DFT results

## YNp3Sb4 (Pm-3m)
PBEsol+SOC results
net magnetic moment μ: 1.30 μB/atom

## nickel stannate (R-3, no. 148)
SOGGA results
net magnetic moment μ: 0.40 μB/atom

## Ca2Fe2O4BrCl (Cm, no. 8)
r2SCAN meta-GGA results
net magnetic moment μ: 1.00 μB/atom

## double perovskite Ba2YOsO6, (110) face, 5.9 Å film
DFT (PBEsol) results
remark: not the ground state
net magnetic moment μ: 0.25 μB/atom

## MgVO3 (Cmcm, no. 63), (110) face, 14.0 Å film
DFT (PBEsol) results
net magnetic moment μ: 0.20 μB/atom

## CrPd4, thin film exposing the (001) face, about 8 Å thick, with V for the outermost Cr
r2SCAN meta-GGA results
net magnetic moment μ: 0.58 μB/atom

## MgInVCl6 (P312, no. 149), (11-20) face, 9.5 Å film
DFT (PBEsol) results
net magnetic moment μ: 0.22 μB/atom

## Ba2CrO3F (P4/nmm, no. 129), (100) face, 3.9 Å film
r2SCAN meta-GGA results
net magnetic moment μ: 0.43 μB/atom

## ScMnPt2 (I4/mmm, no. 139), (100) face, 8.2 Å film
TM results
net magnetic moment μ: 1.11 μB/atom

## Fe7Ni2 (P-3m1), (0001) surface, 7.3 Å film
r2SCAN meta-GGA results
net magnetic moment μ: 2.48 μB/atom

## In2MnNiO6 (P2_1/c, no. 14)
HSEsol results
net magnetic moment μ: 0.50 μB/atom

## BaSrCrO4 (P2_1/m, no. 11), (010) face, 11.5 Å film
HISS results
net magnetic moment μ: 0.29 μB/atom

## V2Sn2S5Se3 (Cm, no. 8), atomically thin sheet, 1 layer
rVV10 results
net magnetic moment μ: 0.11 μB/atom

## GdAl2Si2 (P-3m1, no. 164), (11-20) face, 6.3 Å film
r2SCAN meta-GGA results
net magnetic moment μ: 1.45 μB/atom

## CoTi2S4 (C2/m, no. 12), (100) face, 11.0 Å film
DFT (PBEsol) results
net magnetic moment μ: 0.12 μB/atom

## FeCo3Ga2 (P4/mmm, no. 123), (101) face, 8.1 Å film
HISS results
net magnetic moment μ: 1.41 μB/atom

## WMnNi2 (I4/mmm, no. 139), (100) face, 5.3 Å film
r2SCAN meta-GGA results
net magnetic moment μ: 0.76 μB/atom

## Ti2VO6 (Pnnm), (001) surface, 12.4 Å film
DFT (PBEsol) results
net magnetic moment μ: 0.11 μB/atom

## Ba2IrCuO6 (I4/m, no. 87)
r2SCAN meta-GGA results
remark: doubtful
net magnetic moment μ: 0.28 μB/atom

## CoPtNiAl (R3m), (11-20) surface, 5.4 Å film
HSE06 hybrid DFT results
net magnetic moment μ: 0.71 μB/atom

## Mn2Fe3Co2, thin film exposing the (110) face, about 11 Å thick (on the ordered crystal's own axes)
r2SCAN meta-GGA results
remark: doubtful: the cell isn't fully relaxed
net magnetic moment μ: 2.63 μB/atom

## copper sulfate (P-42c, no. 112), (101) face, 7.9 Å film
r2SCAN meta-GGA results
net magnetic moment μ: 0.17 μB/atom

## plutonium monosilicide (Pnma, no. 62), (001) face, 5.6 Å film
r2SCAN meta-GGA results
net magnetic moment μ: 3.00 μB/atom

## UPdSn (P6_3/mmc, no. 194), (10-10) face, 17.0 Å film
DFT (PBEsol) results
net magnetic moment μ: 0.91 μB/atom

## VCr2 (I4/mmm), (001) surface, 17.2 Å film
DFT-LDA results
net magnetic moment μ: 0.29 μB/atom

## FePt3 (P63/mmc), (10-10) surface, 9.5 Å film
DFT (PBEsol) results
net magnetic moment μ: 1.05 μB/atom

## PrPd2Si2 (I4/mmm, no. 139)
SCAN+rVV10 results
remark: not the ground state
net magnetic moment μ: 0.44 μB/atom

## TiMnSb (Pnma, no. 62)
BLYP results
remark: doubtful
net magnetic moment μ: 0.68 μB/atom

## Ni4Cu (I4/m, no. 87), (110) face, 11.7 Å film
HSE12s results
remark: doubtful: the cells may be in different spin or electronic states, so their differences needn't come from the stated change
net magnetic moment μ: 0.76 μB/atom

## O'3-sodium nickel oxide, (100) face, 10.0 Å film
DFT (PBEsol) results
net magnetic moment μ: 0.25 μB/atom

## fcc neptunium dihydride
rVV10 results
remark: not the ground state
net magnetic moment μ: 1.24 μB/atom

## B2 ErZn (Pm-3m, no. 221)
BEEF-vdW results
net magnetic moment μ: 1.19 μB/atom